Simulation summary

## Al₂Ni₃ZnTi₂ [P4̄m2]
DFT-LDA results
average volume per atom: 12.5 Å³ per atom